DFT results

At the LDA level, fluorite CaF2 shows a bulk modulus of 102 GPa. In the lab, it shows a bulk modulus of 86 GPa (fluorite, equation of state).

At the GGA-PBEsol level, NaCl-type BaTe (-1% biaxial strain in the (110) plane) (remark: doubtful) shows an electron effective mass of 0.35 electron masses.